1. Ca3IrSn3 [P-1], neutral Ca vacancy (8-fold site), 28-atom cell, from the pure elements: PET-OMat-S (machine-learned potential) defect formation energy 2.48 eV
2. PdPt3P2Te6 [C2/m]: r2SCAN+D3(BJ)-ATM density of states within about 0.4 eV of the Fermi level 0.324 states/eV per atom, energy of mixing from Pd2PTe3 and Pt2PTe3 in the P-3m1 structure 3.960 meV/atom
3. WP2 [Cmc21], (100) surface, 4.7 Å thick: HISS (remark: doubtful) density of states within about 0.2 eV of the Fermi level 0.373 states/eV per atom
4. LaFeAl2O6 [R3], neutral vacancy on the Al sublattice (site 1 of 2), 40-atom supercell: HSE06 (remark: not the ground state) calculated widest gap near the Fermi level 1.128 eV, calculated gap between filled and empty levels 0.000 eV, net spin moment of the cell 17 μB, largest spin moment on one atom 3.935 μB
5. NbRu2NiAl2 [Amm2]: HSE06 density of states within about 0.2 eV of the Fermi level 0.470 states/eV per atom
6. CdZn2S2Se [R3m], (11-20) surface, 7.9 Å thick: HSE06 electron affinity 3.55 eV
7. La2Zr2BiSb [Fmm2]: r2SCAN density of states within about 0.4 eV of the Fermi level 1.129 states/eV per atom, shear modulus (Hill average) 32.24 GPa, Young's modulus (Hill average) 83.98 GPa, Poisson's ratio (Hill average) 0.302, longitudinal speed of sound in a polycrystal 3.875 km/s, transverse speed of sound in a polycrystal 2.063 km/s
8. Co2AuCuSn4 [P-3m1], (10-10) surface, 7.0 Å thick: PBEsol density of states within about 0.2 eV of the Fermi level 0.650 states/eV per atom
9. RhPt2Ga2 [P-3m1]: r2SCAN energy of formation -0.60 eV per atom
10. Pb5S2I6 [C2/m], atomically thin sheet, 1L: HSE12s ionization potential 6.43 eV
11. ordered Rb0.5Li0.5Br [Immm], (100) surface, 10.7 Å thick: PBEsol ionization potential 5.87 eV
12. Cs2KHSe2O8 [C2/m]: MACE-MPA-0 (machine-learned potential) energy of formation -1.43 eV per atom
13. FeCo5 [P-62m], Zn substituting for Co (next to 10 Co and 2 Fe), 1 in 30: PBEsol (remark: doubtful) net spin moment of the cell 59.36 μB
14. TaCuGe [Pnma]: r2SCAN energy of formation -0.21 eV per atom
15. Ba3SiCl2 [Immm], (100) surface, 9.4 Å thick: PBEsol electron affinity 1.29 eV
16. LiNbO3-type MgTiO3 [R3c], Ta-on-Ti substitution, on 1 of 8 sublattice sites: LAK net spin moment of the cell 1 μB, largest spin moment on one atom 0.189 μB